Computed values

Formula & Functional & Remark & Thermochemical onset at 0 K [eV] \\
\hline
ionizing electron–HfO(OH) collision producing HfO + OH⁺ + 2e in the gas phase & ωB97M-V//ωB97X-D3(BJ) & not checked against measurements & 17.58 \\
gas-phase dissociative ionization e⁻ + TeMe(CF3) → Te(CF3) + CH3⁺ + 2 e⁻ & CCSD(T)//ωB97X-D3(BJ) & not checked against measurements & 12.13 \\